Crystal & Symmetry & Case & Method & Work function φ [eV] \\
\hline
Y3RhC4 & #12 & (20-1) surface plane & r2SCAN+rVV10 & 3.4 \\
Hf3AgTe & #63 & (010) surface plane & r2SCAN+rVV10 & 3.7 \\
TiPd2 & #139 & (112) surface plane & r²SCAN & 4.1 \\
Ru8Cu & #164 & (0001) surface plane & r²SCAN & 4.5 \\